Crystal; Symmetry; Case; Method; Theoretical smallest direct gap [eV]; lab value
cubic ZnKF₃; -; pressure: 12 GPa; PBE0@PBE; 9.699; -
BeTe; F-43m; +1.6% biaxial strain in the (001) plane; PW91+SOC; 3.269; unstrained BeTe (F-43m): smallest direct gap 4.1 eV (298 K)
zinc-blende ZnTe; -; biaxially strained by +1% in the (001) plane; GW (G₀W₀@PBEsol); 2.129; unstrained ZnTe (F-43m): band gap 2.26 eV (bulk)
rock-salt CaSe; -; biaxially strained by -1% in the (001) plane; GW (G₀W₀@PBEsol); 4.500; unstrained CaSe (NaCl type, Fm-3m): smallest direct gap 4.9 eV (single crystal, 2 K, direct gap at X point)